Computed values

The reaction [CH3O]* + Ru(tmm)(CO)3 → [CH3O]Ru(tmm)(CO)2* + CO (Ru(tmm)(CO)3 = tricarbonyl(trimethylenemethane)ruthenium) at a full inhibitor layer of trimethoxy(propyl)silane (bound by Si(nPr)(OMe)3 → SiC5H13O2* + CH3O*; 1.7 per nm²) on bare (100) face of TiN (supercell area of 1.78 nm²) was studied in r2SCAN+rVV10 (remark: not checked against measurements; from a constrained structure, not a true saddle; the constraint may raise the top), where its TS energy relative to separated reactants equals 1.75 eV.
Within optB88-vdW//r2SCAN+rVV10, the reaction O-H* + Hf(NMe2)4 → O-Hf(NMe2)3* + HNMe2 (Hf(NMe2)4 = tetrakis(dimethylamido)hafnium) at a full inhibitor layer of bis(dimethylamino)dimethylsilane (bound by SiMe2(NMe2)2 + H* → SiC4H12N* + C2H7N; 2.0 per nm²) on β-Si₃N₄(0001) surface with OH and NH densities of 6.0 and 6.0 nm⁻², respectively (supercell area of 1.50 nm²) (remark: not checked against measurements; a higher saddle may lie on the way; from a constrained structure, not a true saddle; the slab has a lower form) is found to have a TS energy relative to separated reactants of 1.58 eV, an energy barrier with respect to the adsorbed state of 2.37 eV and an inhibitor-induced shift in transition-state energy (inhibited minus uninhibited surface, each at its best site) of 2.71 eV.
The reaction [C2H5O]* + Mo(NtBu)2(NMe2)2 → NMe2* + [C2H5O]Mo(NtBu)2(NMe2) (Mo(NtBu)2(NMe2)2 = bis(tert-butylimido)bis(dimethylamido)molybdenum) at a full inhibitor layer of ethanol (bound by EtOH → C2H5O* + ½ H2; 5.9 per nm²), less one molecule per cell, on bare Mo(110) (1.54 nm² cell) was studied in rev-vdW-DF2//r2SCAN+rVV10 (remark: not checked against measurements; a lower path may exist; an unconfirmed saddle; the reference layer relaxed to a lower form), where its TS energy relative to separated reactants equals 2.24 eV and its energy barrier with respect to the adsorbed state equals 2.89 eV.
The reaction Hf(MeCp)2Me(OMe) → Hf(MeCp)2(OMe)* + Me* (Hf(MeCp)2Me(OMe) = methoxo(methyl)bis(methylcyclopentadienyl)hafnium) at a full inhibitor layer of acetylacetone (enol) (bound by Hacac → C5H7O2* + ½ H2; 2.7 per nm²) on bare W(110) (1.48 nm² cell) was studied in r2SCAN+rVV10 (remark: not checked against measurements; a higher saddle may lie on the way; from a constrained structure, not a true saddle; the inhibitors move aside, over an unknown barrier), where its TS energy relative to separated reactants equals 2.12 eV, its energy barrier with respect to the adsorbed state equals 2.95 eV and its inhibitor-induced shift in transition-state energy (inhibited minus uninhibited surface, each at its best site) equals 5.20 eV.